Calculated properties

At the HLE16 level, Bi₂OSe₂ [C2/m] shows a theoretical energy band gap of 1.39 eV.
At the PET-MAD-S 1.6 (machine-learned potential) level, ordered TlCl₀.₄Br₀.₆ [C2/m] shows a bulk modulus K of 19 GPa.
At the optB86b-vdW level, Rh2Al2Sn [P-3m1] shows a cell volume per atom of 16.9 Å³/atom.
According to r²SCAN, α-cristobalite GeO₂ [P4₁2₁2] (-1.5% biaxial strain in the (100) plane, other dimensions held) has a mean nearest-neighbor separation of 1.744 Å, a minimum first-shell coordination distance d_min of Ge of 1.744 Å and a longest Ge bond length in the first coordination shell of 1.745 Å.
At the PBEsol level, HfMg₄Ge₃O₁₂ [P1̄] (remark: without LO-TO splitting) shows a highest Γ-point phonon frequency of 787 cm^-1.
At the PBEsol level, AlB2N3 [P3m1] (at 2.5 GPa) (remark: doubtful: two programs disagree under PBEsol) shows a κph ∥ c at 300 K of 97.93 W m-1 K-1.
At the HISS level, Al₅Cu [P6̄2m] shows a density of electronic states g(E) within roughly 0.2 eV on either side of the Fermi level of 0.307 states/eV per atom.
According to SCAN, ordered Zr₂In₀.₅Ga₀.₅ [I422] has a density of electronic states g(E) within roughly 0.2 eV on either side of the Fermi level of 0.968 states/eV per atom.
At the HSE12 level, Al₃CuRu₂ [P4/mmm] shows a theoretical energy band gap of 0.00 eV.
According to ωB97X, Al₄NP₃ [P4̄m2] has a theoretical min. direct gap of 6.513 eV.
According to r²SCAN, ZnZrTa [Cmme] (remark: doubtful; without LO-TO splitting) has a highest Γ-point phonon frequency of 198 cm^-1.
At the r²SCAN level, NbZr3Ga2 [Fmm2] (remark: doubtful: the average over energy may be far from the value at the Fermi level itself, and can even change the other way) shows a density of electronic states g(E) within roughly 0.2 eV on either side of the Fermi level of 0.706 states/eV per atom.
According to PET-OMAD-S (machine-learned potential), BiSnCu [F4̄3m] (at 3 GPa) has a cell volume per atom of 22.7 Å³/atom.
At the sX-LDA level, ordered In₀.₅Al₀.₅Sb [P3m1] shows a cell volume per atom of 30.7 Å³/atom.
At the r²SCAN level, B2 AlRu (+1.5% shear strain between [001] and [110]) shows a min. optical phonon freq. at Γ (imag. as negative) of 313.5 cm^-1.
At the PET-MAD-S 1.6 (machine-learned potential) level, InNaRb₂Cl₄ [P2/m] shows a cell volume per atom of 31.5 Å³/atom.
At the rVV10 level, BTe [P3̄m1] shows a cell volume per atom of 21.6 Å³/atom.
At the r²SCAN level, ordered Sn₀.₂₅Si₀.₂₅Ge₀.₅ [P3m1] (+3% uniaxial strain along [1-100]) shows a min. optical phonon freq. at Γ (imag. as negative) of 35.75 cm^-1.
According to HSE06, PtV₇ [I4/mmm] has a bulk modulus K of 232 GPa.
According to PET-OMat-S (machine-learned potential), GaCo₃Mn₂ [Cmmm] has a bulk modulus K of 199 GPa.
At the PBEsol level, CdSnSiO5 [C2/c] (remark: without LO-TO splitting) shows a highest Γ-point phonon frequency of 929 cm^-1.
According to r²SCAN, α-B [R-3m] (+2.4% biaxial strain in the (0001) plane) has an elastic strain energy of 13.79 meV/atom and an average in-plane stress (tensile positive) of 12.00 GPa.
At the HISS+SOC level, BiLiSr [P6̄m2] (remark: doubtful: the gap is so narrow that the bands may be crossed or inverted) shows a theoretical energy band gap of 0.12 eV.
At the r²SCAN level, ordered Hg₀.₂₅Zn₀.₇₅Se [P3m1] shows a theoretical min. direct gap of 0.694 eV.